DFT results

According to PBEsol, a Zn substitutional on Al (ZnAl) (6-fold site) in Y3Ag2Al7 (C2/m) (site fraction 1/21) has a near-Fermi-level density of states (DOS, window half-width ≈ 0.4 eV) of 0.399 states/eV per atom.
According to vdW-DF-cx, Ni3In2Se2 (R-3m) has a near-Fermi-level density of states (DOS, window half-width ≈ 0.4 eV) of 0.518 states/eV per atom.
According to rMS-RPBEl, Nb2B3 (Cmcm) has a near-Fermi-level density of states (DOS, window half-width ≈ 0.4 eV) of 0.283 states/eV per atom.
At the r2SCAN+rVV10 level, a Hf substitutional on vanadium (Hf_V) (site 1 of 4) in ZrTi3V8 (P3m1) (site fraction 1/24) shows a near-Fermi-level density of states (DOS, window half-width ≈ 0.4 eV) of 1.707 states/eV per atom.
According to r2SCAN+SOC, TaPd2 (Immm) has a near-Fermi-level density of states (DOS, window half-width ≈ 0.4 eV) of 0.555 states/eV per atom.
According to HSE06, a Ru substitutional on Ge (RuGe) in Ni2Ge (P63/mmc) (site fraction 1/12) (remark: doubtful: the cell isn't fully relaxed) has a near-Fermi-level density of states (DOS, window half-width ≈ 0.4 eV) of 0.288 states/eV per atom, a spin polarization P close to the Fermi level of -14.08 %, a total spin magnetic moment of the cell of 12.54 μ_B and a maximum spin magnetic moment on a single atom of 2.191 μ_B.
According to LDA, Ta3Ni (Pm-3n) has a near-Fermi-level density of states (DOS, window half-width ≈ 0.4 eV) of 1.026 states/eV per atom.
At the r2SCAN level, the neutral Sc vacancy (VSc) in Sc2ZrAlC (P4/mmm) (supercell of 30 atoms) shows a near-Fermi-level density of states (DOS, window half-width ≈ 0.4 eV) of 0.358 states/eV per atom.
At the AM05 level, IrZnIn2 (P63/mmc) shows a near-Fermi-level density of states (DOS, window half-width ≈ 0.4 eV) of 0.239 states/eV per atom.
According to LDA, a neutral H interstitial in Hf3S4Te2 (P-3m1) (36-atom cell) has a near-Fermi-level density of states (DOS, window half-width ≈ 0.4 eV) of 0.271 states/eV per atom.
According to GAM, a W substitutional on Cu (WCu) in infinite-layer SrCuO2 (site fraction 1/8) has a near-Fermi-level density of states (DOS, window half-width ≈ 0.4 eV) of 0.193 states/eV per atom.
According to HSE06, Ce substituting for La in SrLaIr (P3m1) (1 in 9) has a near-Fermi-level density of states (DOS, window half-width ≈ 0.4 eV) of 0.472 states/eV per atom.
At the LDA level, hexagonal Laves phase Be2W shows a near-Fermi-level density of states (DOS, window half-width ≈ 0.4 eV) of 0.250 states/eV per atom.
At the LDA level, W4Ag (I4/m) shows a near-Fermi-level density of states (DOS, window half-width ≈ 0.4 eV) of 0.800 states/eV per atom.
At the PBEsol level, the neutral In vacancy (VIn) (next to 12 In) in In7Al (Fm-3m) (supercell of 32 atoms) (remark: doubtful) shows a near-Fermi-level density of states (DOS, window half-width ≈ 0.4 eV) of 0.552 states/eV per atom.
At the v2-sregTM level, a Ge substitutional on Si (GeSi) in TiTa2Si2 (P4/mbm) (site fraction 1/12) shows a near-Fermi-level density of states (DOS, window half-width ≈ 0.4 eV) of 0.349 states/eV per atom.
At the LDA (VWN) level, MgTi2O4 (Fd-3m) shows a near-Fermi-level density of states (DOS, window half-width ≈ 0.4 eV) of 0.580 states/eV per atom.
At the r2SCAN level, a Nb substitutional on Ti (NbTi) (site 2 of 2) in Ti4SnPN2 (P-6m2) (site fraction 1/16) shows a near-Fermi-level density of states (DOS, window half-width ≈ 0.4 eV) of 0.521 states/eV per atom.
At the mBEEF level, LaNiBi (P63/mmc) shows a near-Fermi-level density of states (DOS, window half-width ≈ 0.4 eV) of 0.481 states/eV per atom.
At the TM level, VCr2Mn3 (P4/mmm) (remark: doubtful: the cells may be in different spin or electronic states, so their differences needn't come from the stated change) shows a near-Fermi-level density of states (DOS, window half-width ≈ 0.4 eV) of 1.259 states/eV per atom.
At the HLE17 level, Pt2Bi3Te (P-3) shows a near-Fermi-level density of states (DOS, window half-width ≈ 0.4 eV) of 0.466 states/eV per atom.
At the PBEsol level, MnNiP (P-62m) shows a near-Fermi-level density of states (DOS, window half-width ≈ 0.4 eV) of 0.647 states/eV per atom, a spin polarization P close to the Fermi level of -47.92 % and a maximum spin magnetic moment on a single atom of 2.139 μ_B.
At the HSE06 level, a Sc substitutional on Zr (ScZr) (13-fold site) in Zr6RuBi2 (P31m) (site fraction 1/18) shows a near-Fermi-level density of states (DOS, window half-width ≈ 0.4 eV) of 0.604 states/eV per atom.
At the HSE06 level, ScNiAl4 (P21/m) shows a near-Fermi-level density of states (DOS, window half-width ≈ 0.4 eV) of 0.250 states/eV per atom.